Cd6TeS3Se2 in Cm by PBE+D3(BJ) → conduction-band effective mass 0.08 m_0
1T-HfS2 in P-3m1, sheet, 2 layers by PBE+D3(BJ) → conduction-band effective mass 0.43 m_0
Sb₂OS₂ (antimony oxysulfide) in C2/m, No. 12, 2D sheet, 2 monolayers by rev-vdW-DF2 → conduction-band effective mass 1.14 m_0
HfZrS4 in C2/m, sheet, 2 layers by GLLB-SC (remark: doubtful) → conduction-band effective mass 0.55 m_0